{"formula": "fluorinated wurtzite ZnO(10-10), with 11.9 F per nm²", "case": "Cl atom (bonded to Hf; Cl-Hf 2.33 Å) of intact adsorbed HfCl4, coverage 0.75 per nm²", "xc": "HSE06 ΔSCF on r2SCAN+rVV10 geometries", "remark": "not checked against measurements; the surface is metastable, as it has a lower form; at best metastable, as a reacted form is lower; a bond of the surface opens", "core-level Cl 2p3/2 binding-energy shift (relative to Cl bonded to Hf in gaseous HfCl4) [eV]": -1.05}
{"formula": "HfO2(-111) (monoclinic, clean surface)", "case": "Cl atom (in Cl2Si; bonded to Si, and to Hf of the surface) of the adsorbed product of the step SiCl3* → SiCl2* + Cl* (earlier: Si2Cl6 dissociates at its bond to SiCl3; SiCl3 = trichlorosilyl), coverage 0.76 per nm²", "xc": "HSE06 ΔSCF on r2SCAN+rVV10 geometries", "remark": "not checked against measurements; the product may have lower forms", "core-level Cl 2p3/2 binding-energy shift (relative to Cl bonded to Si in gaseous Si2Cl6) [eV]": -0.99}
{"formula": "W(110) slab with a p(2×1) array of O adatoms in threefold-coordinated hollows (½ monolayer)", "case": "Cl atom (in Cl3Ti; bonded to Ti) of the adsorbed product of the step TiCl4 → TiCl3* + Cl*, coverage 0.88 per nm²", "xc": "RPBE ΔSCF on r2SCAN+rVV10 geometries", "remark": "not checked against measurements; the product may have lower forms", "core-level Cl 2p3/2 binding-energy shift (relative to Cl bonded to Ti in gaseous TiCl4, after adding the adsorbate-free surface's work function) [eV]": -2.74}
{"formula": "α-cristobalite SiO2 (101) with silanol number αOH = 4.9 nm⁻² (single silanols)", "case": "Cl atom (bonded to Ta; Cl-Ta 2.35 Å; one of 4 alike) of intact adsorbed TaCl5, coverage 0.61 per nm²", "xc": "HSE06 ΔSCF on r2SCAN+rVV10 geometries", "remark": "not checked against measurements", "core-level Cl 2p3/2 binding-energy shift (relative to Cl bonded to Ta in gaseous TaCl5, a mean over 5 such atoms) [eV]": -1.23}